crystal, space group, functional, result
Ni5La9O19, Fmm2, r2SCAN, elongation of the equilibrium crystal habit 1.11; Wulff-averaged surface energy 1.056 J/m2
CaFe2B6, Immm, r2SCAN, elongation of the equilibrium crystal habit 1.18; flatness of the Wulff construction 1.12; Wulff-averaged surface energy 2.11 J/m2; formation energy at a particle size of 5 nm -0.202 eV/atom
Al2Ni3Ti, P-3m1, r2SCAN+rVV10, elongation of the equilibrium crystal habit 1; flatness of the Wulff construction 1.02; Wulff-averaged surface energy 2.14 J/m2; formation energy at a particle size of 5 nm -0.420 eV/atom
Y2SiTe, R-3m, r2SCAN+rVV10, elongation of the equilibrium crystal habit 1; flatness of the Wulff construction 1.01; fractional area of the dominant set of symmetry-equivalent faces on the Wulff polyhedron 95 %; Wulff-averaged surface energy 0.83 J/m2; formation energy at a particle size of 5 nm -1.102 eV/atom; equilibrium crystal shape (ECS) sphericity Ψ 0.821
GaNiV, P63/mmc, r2SCAN, elongation of the equilibrium crystal habit 1; flatness of the Wulff construction 1.22; fractional area of the dominant set of symmetry-equivalent faces on the Wulff polyhedron 42 %; Wulff-averaged surface energy 1.91 J/m2; formation energy at a particle size of 5 nm -0.151 eV/atom; equilibrium crystal shape (ECS) sphericity Ψ 0.94
GaNbZr, I4/mmm, r2SCAN+rVV10, elongation of the equilibrium crystal habit 1; flatness of the Wulff construction 1.17; fractional area of the dominant set of symmetry-equivalent faces on the Wulff polyhedron 40 %; Wulff-averaged surface energy 2.245 J/m2; formation energy at a particle size of 5 nm -0.183 eV/atom; equilibrium crystal shape (ECS) sphericity Ψ 0.94
La2O4, C2/m, r2SCAN, elongation of the equilibrium crystal habit 1.13; flatness of the Wulff construction 1.013; fractional area of the dominant set of symmetry-equivalent faces on the Wulff polyhedron 57 %; Wulff-averaged surface energy 0.77 J/m2; formation energy at a particle size of 5 nm -3.036 eV/atom; equilibrium crystal shape (ECS) sphericity Ψ 0.85
In3Ba2Li, Cm, r2SCAN+rVV10, elongation of the equilibrium crystal habit 1.16; flatness of the Wulff construction 1.11; fractional area of the dominant set of symmetry-equivalent faces on the Wulff polyhedron 28 %; Wulff-averaged surface energy 0.61 J/m2; formation energy at a particle size of 5 nm -0.365 eV/atom; equilibrium crystal shape (ECS) sphericity Ψ 0.91
CoNiSi, Pnma, r2SCAN, elongation of the equilibrium crystal habit 1.08; flatness of the Wulff construction 1; fractional area of the dominant set of symmetry-equivalent faces on the Wulff polyhedron 27 %; Wulff-averaged surface energy 2.10 J/m2; formation energy at a particle size of 5 nm -0.243 eV/atom; equilibrium crystal shape (ECS) sphericity Ψ 0.96
AlOsZr, Amm2, r2SCAN, elongation of the equilibrium crystal habit 1.02; flatness of the Wulff construction 1.12; Wulff-averaged surface energy 2.13 J/m2; formation energy at a particle size of 5 nm -0.289 eV/atom; equilibrium crystal shape (ECS) sphericity Ψ 0.97
TiNb2C3, P-3m1, r2SCAN, elongation of the equilibrium crystal habit 1; flatness of the Wulff construction 1.002; fractional area of the dominant set of symmetry-equivalent faces on the Wulff polyhedron 100 %; Wulff-averaged surface energy 1.63 J/m2; formation energy at a particle size of 5 nm -0.605 eV/atom; equilibrium crystal shape (ECS) sphericity Ψ 0.81
In8Ag3Sr3, Immm, r2SCAN+rVV10, elongation of the equilibrium crystal habit 1.01; flatness of the Wulff construction 1.015; fractional area of the dominant set of symmetry-equivalent faces on the Wulff polyhedron 31 %; Wulff-averaged surface energy 0.88 J/m2; formation energy at a particle size of 5 nm -0.248 eV/atom; equilibrium crystal shape (ECS) sphericity Ψ 0.96
Mg2BaO3, Immm, r2SCAN, elongation of the equilibrium crystal habit 1.159; flatness of the Wulff construction 1.06; fractional area of the dominant set of symmetry-equivalent faces on the Wulff polyhedron 25 %; Wulff-averaged surface energy 1.09 J/m2; formation energy at a particle size of 5 nm -2.740 eV/atom; equilibrium crystal shape (ECS) sphericity Ψ 0.93
Ni2CaP2, I4/mmm, r2SCAN+rVV10, elongation of the equilibrium crystal habit 1; flatness of the Wulff construction 1.27; Wulff-averaged surface energy 1.299 J/m2; formation energy at a particle size of 5 nm -0.796 eV/atom; equilibrium crystal shape (ECS) sphericity Ψ 0.93
SnSc4Te3, I4/mmm, r2SCAN+rVV10, elongation of the equilibrium crystal habit 1.04; flatness of the Wulff construction 1; Wulff-averaged surface energy 0.64 J/m2; formation energy at a particle size of 5 nm -1.050 eV/atom; equilibrium crystal shape (ECS) sphericity Ψ 0.83
Zr2Ta3Ge4, P21/c, r2SCAN+rVV10, elongation of the equilibrium crystal habit 1.02; flatness of the Wulff construction 1.056; fractional area of the dominant set of symmetry-equivalent faces on the Wulff polyhedron 17 %; Wulff-averaged surface energy 2.14 J/m2; formation energy at a particle size of 5 nm -0.416 eV/atom; equilibrium crystal shape (ECS) sphericity Ψ 0.96
Sn2Zn2Sb3N, C2, r2SCAN+rVV10, elongation of the equilibrium crystal habit 1.05; flatness of the Wulff construction 1.075; fractional area of the dominant set of symmetry-equivalent faces on the Wulff polyhedron 24 %; Wulff-averaged surface energy 0.58 J/m2; formation energy at a particle size of 5 nm 0.144 eV/atom; equilibrium crystal shape (ECS) sphericity Ψ 0.94
Al9Ni2Na, P6/mmm, r2SCAN, elongation of the equilibrium crystal habit 1; flatness of the Wulff construction 1.03; fractional area of the dominant set of symmetry-equivalent faces on the Wulff polyhedron 50 %; Wulff-averaged surface energy 1.107 J/m2; formation energy at a particle size of 5 nm -0.151 eV/atom; equilibrium crystal shape (ECS) sphericity Ψ 0.95
InBa, Cmcm, r2SCAN+rVV10, elongation of the equilibrium crystal habit 1.04; flatness of the Wulff construction 1.234; fractional area of the dominant set of symmetry-equivalent faces on the Wulff polyhedron 24 %; Wulff-averaged surface energy 0.62 J/m2; formation energy at a particle size of 5 nm -0.419 eV/atom; equilibrium crystal shape (ECS) sphericity Ψ 0.93
ThBaTe4, C2/m, r2SCAN+rVV10, elongation of the equilibrium crystal habit 1.42; flatness of the Wulff construction 1.087; fractional area of the dominant set of symmetry-equivalent faces on the Wulff polyhedron 25 %; Wulff-averaged surface energy 0.49 J/m2; formation energy at a particle size of 5 nm -1.336 eV/atom; equilibrium crystal shape (ECS) sphericity Ψ 0.91
Al3Zn3Ti2, Pmmm, r2SCAN, elongation of the equilibrium crystal habit 1; flatness of the Wulff construction 1.06; Wulff-averaged surface energy 1.876 J/m2; formation energy at a particle size of 5 nm -0.179 eV/atom; equilibrium crystal shape (ECS) sphericity Ψ 0.95
BiMg2O6As, Cmcm, r2SCAN, elongation of the equilibrium crystal habit 1.24; flatness of the Wulff construction 1.056; fractional area of the dominant set of symmetry-equivalent faces on the Wulff polyhedron 38 %; Wulff-averaged surface energy 0.85 J/m2; formation energy at a particle size of 5 nm -1.989 eV/atom; equilibrium crystal shape (ECS) sphericity Ψ 0.92
Rh6Sc2B, Fm-3m, r2SCAN+rVV10, elongation of the equilibrium crystal habit 1; flatness of the Wulff construction 1; Wulff-averaged surface energy 2.707 J/m2; formation energy at a particle size of 5 nm -0.512 eV/atom; equilibrium crystal shape (ECS) sphericity Ψ 0.98
TmCo2Si2, I4/mmm, r2SCAN, elongation of the equilibrium crystal habit 1; flatness of the Wulff construction 1.271; fractional area of the dominant set of symmetry-equivalent faces on the Wulff polyhedron 33 %; Wulff-averaged surface energy 2.15 J/m2; formation energy at a particle size of 5 nm -0.542 eV/atom; equilibrium crystal shape (ECS) sphericity Ψ 0.95
Ag2ZnSiTe4, I-4, r2SCAN+rVV10, elongation of the equilibrium crystal habit 1.11; flatness of the Wulff construction 1; fractional area of the dominant set of symmetry-equivalent faces on the Wulff polyhedron 65 %; Wulff-averaged surface energy 0.43 J/m2; formation energy at a particle size of 5 nm -0.091 eV/atom; equilibrium crystal shape (ECS) sphericity Ψ 0.92
Bi5Ru2O12, C2/m, r2SCAN, elongation of the equilibrium crystal habit 1.14; Wulff-averaged surface energy 0.482 J/m2
Hg5TeSe4, R3m, r2SCAN+rVV10, elongation of the equilibrium crystal habit 1.03; flatness of the Wulff construction 1; fractional area of the dominant set of symmetry-equivalent faces on the Wulff polyhedron 51 %; Wulff-averaged surface energy 0.282 J/m2; formation energy at a particle size of 5 nm -0.136 eV/atom; equilibrium crystal shape (ECS) sphericity Ψ 0.90
ZrGe2O6, P-31m, r2SCAN+rVV10, elongation of the equilibrium crystal habit 1; flatness of the Wulff construction 1.09; fractional area of the dominant set of symmetry-equivalent faces on the Wulff polyhedron 63 %; Wulff-averaged surface energy 1.54 J/m2; formation energy at a particle size of 5 nm -2.384 eV/atom; equilibrium crystal shape (ECS) sphericity Ψ 0.94
NiBa2O4, I4/mmm, r2SCAN, elongation of the equilibrium crystal habit 1; flatness of the Wulff construction 1.88; fractional area of the dominant set of symmetry-equivalent faces on the Wulff polyhedron 50 %; Wulff-averaged surface energy 0.52 J/m2; formation energy at a particle size of 5 nm -2.016 eV/atom; A({001})/A_total from the Wulff construction 50.4 %
double perovskite SnMgLa2O6, -, r2SCAN, elongation of the equilibrium crystal habit 1.044; flatness of the Wulff construction 1.02; fractional area of the dominant set of symmetry-equivalent faces on the Wulff polyhedron 31 %; Wulff-averaged surface energy 1.33 J/m2; formation energy at a particle size of 5 nm -2.938 eV/atom; equilibrium crystal shape (ECS) sphericity Ψ 0.93
In3Pd2Sc3, P-62m, r2SCAN, elongation of the equilibrium crystal habit 1; flatness of the Wulff construction 1.035; fractional area of the dominant set of symmetry-equivalent faces on the Wulff polyhedron 56 %; Wulff-averaged surface energy 1.22 J/m2; formation energy at a particle size of 5 nm -0.569 eV/atom; equilibrium crystal shape (ECS) sphericity Ψ 0.95
Pm4HgSe3, I4/mmm, r2SCAN+rVV10, elongation of the equilibrium crystal habit 1.02; flatness of the Wulff construction 1; Wulff-averaged surface energy 0.85 J/m2; formation energy at a particle size of 5 nm -1.568 eV/atom